Computed values

Compound; Symmetry; System; Functional; Remark; Result
reaction Al(C2H5)* → Al* + C2H5* on Al-terminated Al3Ti(110); -; -; rev-vdW-DF2; this method puts whole depositions too far uphill; reaction energy at infinite separation of the adsorbed species 0.48 eV
gaseous ZnEt2(OH2); -; name: aquadiethylzinc; ωB97M-V//ωB97X-D3(BJ); the ion is at best metastable; "Zn 4s AO contribution to the excess-electron MO (fragmented anion) 30 %; C 2p AO contribution to the excess-electron MO (fragmented anion) 14 %; H 1s AO contribution to the excess-electron MO (fragmented anion) 9 %; C 2s AO contribution to the excess-electron MO (fragmented anion) 7 %; portion of the attached electron's MO in the fragmented anion not spanned by the occupied free-atom shells 37 %; RMS radius of the excess-electron orbital in the fragmented anion 2.6 Å"
Sc-doped wurtzite GaN with Sc on 41.7% of cation sites; -; (0001) film, +3% biaxial strain, Ga28Sc20N48 SQS cell, homogeneous polarization switching via the h-BN-like structure; DFT (PBEsol); -; P_s along c (ΔP/2) 90.0 μC/cm2
gas-phase reaction [BH2(OiPr)]2 → 2 BH2(OiPr); -; -; ωB97M(2)//PBE0-D3(BJ); not checked against measurements; dissociation enthalpy ΔH at 298 K 49.1 kJ mol⁻¹
O/Pt(111) with 7.5 O atoms nm⁻² adsorbed on the originally clean surface; -; reaction O(g) → O(surface), 0.80 nm² surface cell; RPBE//r2SCAN+rVV10; "r2SCAN+rVV10 missed its lab check; a rebuilt layer, which a real surface needn't reach; r2SCAN+rVV10's magnetism here may be an artefact"; avg. reaction energy, zero to current coverage -3.51 eV
CaAl4; #139; 0.2 at.% Al-rich; PBEsol + dilute-defect thermodynamics; the same calculation in r2SCAN missed its lab check on diffusion in compounds; "effective activation energy for Al-vacancy-mediated diffusion in the basal plane at 300 °C (formation + migration) 0.69 eV; effective activation energy for diffusion in the basal plane via the Ca antisite-vacancy pair at 300 °C (formation + migration) 4.08 eV; basal-plane apparent activation energy for diffusion by the Al interstitial mechanism at 300 °C, formation plus migration 2.10 eV"
Si-I; -; substitutional Cl, charge +2, spin 1/2, about C2v symmetry, nucleus: Si with 3 Si at 2.31 to 2.32 Å, with the most spin, mean of 2 alike; HSE06 hybrid DFT; -; "Voronoi spin population of the atom 0.240 electrons; spin-up minus spin-down s occupation in the atom's PAW sphere 0.007 electrons; atomic p spin population ρ_p (PAW sphere) 0.085 electrons"
gaseous Mn(O2CH)2; -; name: bis(formato)manganese; binary-encounter-Bethe (BEB) theory on Hartree-Fock orbitals with an ωB97M-V threshold; "not checked against measurements; Hartree-Fock's electronic state may differ from DFT's"; "total ionization cross section at an incident electron energy of 12 eV 0.206 Å²; total ionization cross section at an incident electron energy of 15 eV 0.905 Å²; total ionization cross section at an incident electron energy of 20 eV 2.67 Å²; total ionization cross section at an incident electron energy of 30 eV 6.21 Å²; total ionization cross section at an incident electron energy of 50 eV 9.83 Å²; total ionization cross section at an incident electron energy of 70 eV 11.2 Å²"
thermal ALD of RhAl on Al/Rh-terminated RhAl(110) from Rh(Me-amd)(CO)2, then Al(CH3CH(CH2)CH3)3; -; doses: 10 Pa for 2 s then 100 Pa for 10 s, with 5 s purges, Me-amd: N,N'-dimethylacetamidinate; a mean-field microkinetic model on rev-vdW-DF2 (worse than guessing on published processes); "this model missed its lab check; growth from the precursor alone may be false; the precursor already loosens a ligand as it lands; the model has no sink for the precursor's carbon, so any that stays limits growth; by-products leave only because the model's crowding weakens their binding; unlimited, CVD-like growth from an endless supply of gas, off the film's composition, with solid C favoured"; "net Al GPC at 100 °C 0.00 atoms/nm²; net Rh GPC at 100 °C 1.5 atoms/nm²; net Al GPC at 200 °C 0.045 atoms/nm²; net Rh GPC at 200 °C 570 atoms/nm²; net Al GPC at 300 °C 100 atoms/nm²; net Rh GPC at 300 °C 20000 atoms/nm²"
wurtzite AlN; -; Na at an interstitial site, dopant-favourable growth limit, μ_Na − μ_Na(elemental) = 0 eV; r2SCAN with HSE06 band edges; "a lower state may be missing; not checked against measurements"; "charge-state +1 formation energy (E_F at the VB maximum) 1.87 eV; defect formation enthalpy with the Fermi energy at midgap 4.67 eV"
monoclinic HfO2; P21/c; Cr on Hf's site, net spin 3 μB at charge -1 and 4 μB at charge -2; r2SCAN + one-dimensional multiphonon theory with HSE06 coupling; "one vibration describes it poorly; from an extrapolated curve; other routes probably dominate; such values missed their lab check badly, and real capture can be far faster"; direct multiphonon electron capture cross-section at 300 K, charge state -1 5.9e-20 cm²
initially bare Al(100), after adsorbing 12.6 H per nm²; -; reaction H(g) → H(surface), 1.27 nm² cell; RPBE//r2SCAN+rVV10; r2SCAN+rVV10 missed its lab check; avg. reaction energy, zero to current coverage -2.15 eV
a-InGaZnO (In:Ga:Zn = 1:1:4) with one O atom replaced by N; -; O site, d(O–Zn) = 1.94, 1.99, 2.01, 2.02 Å in the pristine structure; r2SCAN meta-GGA; "a learned potential made the glass; not checked against measurements, and a related check on crystals missed; the RPA puts such levels lower in energy; one site in one model; may include the glass's own relaxation; includes a lasting rearrangement of the glass; in a larger cell the conduction band may take its electrons"; trap depth E_c − E_t (1+/1-) 0.60 eV
perovskite CaTiO3 with 1 Hf for Ti in 8 formula units; -; stress-free, space group P1, pseudocubic axes a ≤ b ≤ c; r2SCAN+rVV10; "not checked against measurements; functionals disagree on how polar it is; includes local shifts around the defects"; "average polar shift of Ti in the a direction 0.001 Å; b component of the average Ti polar displacement 0.037 Å; average polar displacement of Ti along c 0.042 Å"
interfacial Si dangling bond (O₂Si back-bonds) at the Si(111)/SiO2 interface; -; 1.4 Å into the amorphous SiO2 from interface 1, total charge 0, reaction: Si• + NH3 → Si-NH2 + H; LC-ωPBE; "one path at one site in one model; the released atom ends up bonded, not free; an end point may not be fully relaxed; more than one step, with one saddle converged; not checked against measurements"; energy of the transition state with respect to the neutral dangling bond plus free NH3 0.46 eV
AlRu; #221; suspended (110)-oriented film, 2.95 nm in thickness,, 14 atomic planes, ordered array of 7.9 O adatoms per nm² on the upper surface; PBEsol on rescaled r2SCAN geometries; functionals differ widely on its moments; maximum atomic magnetic moment 0.00 μB
reaction cyclo[C(CH2CH3)CH2CH2CH2CH2]* → cyclo[C(CH2CH3)CH2CH2CH2CH]* + H* on Ni/Si-terminated NiSi(010) (axes b < a < c); -; -; harmonic transition-state theory on RPBE//rev-vdW-DF2; -; "log10 of the forward rate constant in s⁻¹ at 200 °C 1.4; log10 of the forward rate constant in s⁻¹ at 300 °C 3.4; log10 of the forward rate constant in s⁻¹ at 400 °C 4.9; log10 of the reverse rate constant in s⁻¹ at 300 °C, per site at unit coverages -0.4"
Mo; #229; substitutional Hf; LAK + defect scattering theory; -; dilute-limit defect resistivity per at.% 1.20 μΩ cm per at.%
alpha-GaN; -; W at an interstitial site, spin-polarized, total moment 1 μB at charge state +3 and 2 μB at charge state +2, not the lowest-energy structure but a metastable one at charge state +3; DD-r2SCAN; such values missed their lab check; "relaxation energy in charge state +3, from the equilibrium geometry of charge state +2 0.62 eV; Huang–Rhys factor in charge state +3, starting from the geometry of charge state +2 16; effective vibrational quantum ħΩ at charge +3 along the generalized coordinate Q between charge states +3 and +2 34 meV; relaxation energy in charge state +2, from the equilibrium geometry of charge state +3 0.70 eV; Huang–Rhys factor in charge state +2, starting from the geometry of charge state +3 18; effective vibrational quantum ħΩ at charge +2 along the generalized coordinate Q between charge states +3 and +2 34 meV"
CaF2; Fm-3m; Sc on Ca's site; DD-RSH-CAM; "less sure for a partly filled d or f shell; the host's gap may be too wide; this method missed its lab check"; "trap level E_t − E_v (1+/0) 10.41 eV; trap depth E_c − E_t (1+/0) 2.93 eV; trap level E_t − E_v (0/2-) 12.38 eV; trap depth E_c − E_t (0/2-) 0.97 eV; trap level E_t − E_v (2-/3-) 12.81 eV; trap depth E_c − E_t (2-/3-) 0.53 eV"
substitutional nitrogen impurity (N_O) in an amorphous oxide of In and Ga in the atomic ratio 1:2; -; on a host O site, original nearest neighbours Ga (1.81 Å), Ga (1.86 Å) and In (2.06 Å); r2SCAN meta-GGA; "a learned potential made the glass; not checked against measurements, and a related check on crystals missed; a single hole may be bound too weakly; one site in one model"; U_eff 0.69 eV
alpha-Al2O3; -; As replacing Al, charge -1, spin 1/2, about C3 symmetry, nucleus: Al with 6 O at 1.87 to 1.98 Å, 3.19 Å from the atom with the most spin; r2SCAN on HSE06 geometries; -; "²⁷Al C_Q 2.23 MHz; Voronoi spin population of the atom 0.009 electrons"
Ga on Ge's site in free-standing monolayer GeS (puckered); -; -; rev-vdW-DF2; not checked against measurements; formation energy when neutral (from solid Ga and diamond-structure Ge) 0.27 eV
two-atom system of uncharged Ta and Tl in free space; -; lowest electronic state found, unrestricted calculation; scalar-relativistic r2SCAN; -; "net number of unpaired electrons at 1.2 Å 4; net number of unpaired electrons at 1.3 Å 4; net number of unpaired electrons at 1.4 Å 4; net number of unpaired electrons at 1.5 Å 4; net number of unpaired electrons at 1.6 Å 4; net number of unpaired electrons at 1.8 Å 4"
InGaZnO4 (R3m) with Ti on 25% of the Zn sites (3.1×10²¹ cm⁻³); -; crystal with Ga and Zn in separate layers, periodic array of neutral dopants, at the undoped r2SCAN lattice, no spin-orbit coupling; r2SCAN meta-GGA; "not checked against measurements; dopant states pin the Fermi level, so the carrier count is an estimate; the valence band edge is ill-defined"; "shift due to doping of the lowest-energy majority-spin level arising from the splitting of the valence band maximum (VBM) -2.036 eV; spectral weight of the lowest level of the split valence band edge (majority spin) 8 %; shift due to doping of the second-lowest majority-spin level arising from the splitting of the valence band maximum (VBM) -1.017 eV; spectral weight of the second-lowest-energy component of the split valence band maximum in the majority-spin channel 14 %; shift on doping of the third-lowest level into which the valence band edge splits (majority spin) -0.874 eV; spectral weight of the third-lowest level into which the valence band edge splits (majority spin) 10 %"
wurtzite Al0.75Sc0.25N doped with Ge (6.25% of cation sites), charge-compensated by cation vacancies (2.08% of cation sites); -; fully relaxed, single Al32Sc12Ge3N48 SQS, single domain; r2SCAN+rVV10; not checked against measurements; "piezoelectric tensor element e33 2.16 C/m²; piezoelectric tensor element e31 -0.57 C/m²; piezoelectric tensor element e15 -0.29 C/m²; e31,eff of a substrate-clamped thin film -1.61 C/m²"
an isolated pair of neutral Al and La atoms; -; lowest electronic state found, head-on collision, by centre-of-mass energy; scalar-relativistic PBE0; not checked against measurements; "classical turning point at 1000 eV 0.551 Å; classical turning point at 3000 eV 0.3714 Å"
amorphous InGaZnO4 with 6.9 OH per nm²; -; "Cl atom (bonded to Si; accepting 2 H bonds from O) of intact adsorbed SiH2Cl2, coverage 0.86 per nm²"; PBEsol ΔSCF on r2SCAN+rVV10 geometries; "its lab check passed, but had no case like this; one small patch, and a learned potential made the glass; the surface is metastable, as it has a lower form; at best metastable, as a reacted form is lower"; Cl 2p3/2 XPS binding energy referred to the vacuum level of the surface before adsorption and calibrated to a single measured peak 203.48 eV
Si• with Ge, O and Si back bonds near the interface of HfO2/SiO2 on Si0.75Ge0.25(001) coherently strained to Si; -; 0.6 Å into the Si0.75Ge0.25 from interface 1, the upper (001) face of Si0.75Ge0.25 against SiO2, total charge 0, reaction: Si-H + HF → Si-F + H2; r2SCAN meta-GGA; "one path at one site in one model; not checked against measurements"; "relative energy of the initial configuration (zero: neutral passivated defect alone + gaseous HF) 0.45 eV; ΔE_TS relative to a lone neutral passivated DB and HF gas 1.20 eV; final-state energy relative to the isolated neutral passivated site and gas-phase HF -1.16 eV; ΔE of reaction, isolated reactants to isolated products -1.25 eV"
two-atom system of uncharged F and La in free space; -; in the lowest electronic state located; scalar-relativistic r2SCAN; -; "ε_HOMO(R = 0.6 Å) -3.34 eV; ε_HOMO(R = 0.7 Å) -3.41 eV; ε_HOMO(R = 0.8 Å) -2.99 eV; ε_HOMO(R = 0.9 Å) -2.93 eV; ε_HOMO(R = 1 Å) -2.36 eV; ε_HOMO(R = 1.1 Å) -2.35 eV"
NH4⁺-assisted cleavage by F⁻ of the Si–O bond in a SiF3-OSiH3 cluster representing SiO2 in water; -; extra explicit H2O: 3, etchant: 1 mol/L, preassociated, mechanism: associative; PBE0-D3(BJ)/SMD//B3LYP-D4; "this method missed its lab check; no saddle was found, so a constrained structure stands in for it; in ωB97M-V/SMD it lies below a neighboring minimum, so is no barrier from that side"; Gibbs free energy of the first transition state (Si-F bond formation) relative to the separated reactants at 25 °C 26.0 kJ mol⁻¹
neutral complex [Ni(NO3)2(H2O)4] in water; -; "octahedral, triplet, ligand bound by 2 O; ligand, in any protonation state: nitrate"; ωB97M-V/SMD//B3LYP-D4 with no outer waters; -; "IAO charge on Ni 1.40 e; IAO fragment charge averaged over the NO3 ligands -0.84 e; IAO group charge averaged over the water ligands 0.07 e; IAO partial charge of the most positively charged hydrogen atom 0.435 e; Ni atomic spin density 1.78"